Simulation summary

* MgS (P6₃mc, #186), In_Mg (site 1 of 2), sublattice concentration 1/16: MACE-MPA-0 (machine-learned potential) energy of substitution 2.13 eV